Cu3Ni4ZrO12 [Im-3] by r2SCAN+U => 3d-projected local density of states at the Fermi level per eV per copper atom 0.13, 3d-projected local density of states at the Fermi level per eV per nickel atom 0.18, 4d-projected local density of states at the Fermi level per eV per zirconium atom 0.023, 2p-projected local density of states at the Fermi level per eV per oxygen atom 0.18
Zn2Rh3Ge [#164] by DFT-r2SCAN => 4d-projected local density of states at the Fermi level per eV per rhodium atom 0.34, 3d-projected local density of states at the Fermi level per eV per zinc atom 0.008, 4s-projected local density of states at the Fermi level per eV per germanium atom 0.025, 4p-projected local density of states at the Fermi level per eV per germanium atom 0.091
Sn3Pt2PdYLa2 [#38] by DFT-r2SCAN => 5p-projected local density of states at the Fermi level per eV per tin atom 0.21
PdTiHf2 [#123] by DFT-r2SCAN => 5d-projected local density of states at the Fermi level per eV per hafnium atom 0.83, 3d-projected local density of states at the Fermi level per eV per titanium atom 0.58, 4d-projected local density of states at the Fermi level per eV per palladium atom 0.23
PdMnNb2 [#123] by DFT-r2SCAN => 4d-projected local density of states at the Fermi level per eV per niobium atom 0.61, 3d-projected local density of states at the Fermi level per eV per manganese atom 0.22, 4d-projected local density of states at the Fermi level per eV per palladium atom 0.12
Ca2Cu3As4 [Ibam] by DFT-r2SCAN => 3d-projected local density of states at the Fermi level per eV per calcium atom 0.096, 3d-projected local density of states at the Fermi level per eV per copper atom 0.10, 4s-projected local density of states at the Fermi level per eV per arsenic atom 0.020, 4p-projected local density of states at the Fermi level per eV per arsenic atom 0.29
Y2IrSb [Amm2] by DFT-r2SCAN => 4d-projected local density of states at the Fermi level per eV per yttrium atom 0.25, 5d-projected local density of states at the Fermi level per eV per iridium atom 0.33, 5s-projected local density of states at the Fermi level per eV per antimony atom 0.008, 5p-projected local density of states at the Fermi level per eV per antimony atom 0.28
Y5Si2As2 [#64] by DFT-r2SCAN => 4d-projected local density of states at the Fermi level per eV per yttrium atom 1.12, 3p-projected local density of states at the Fermi level per eV per silicon atom 0.11, 4s-projected local density of states at the Fermi level per eV per arsenic atom 0.011, 4p-projected local density of states at the Fermi level per eV per arsenic atom 0.063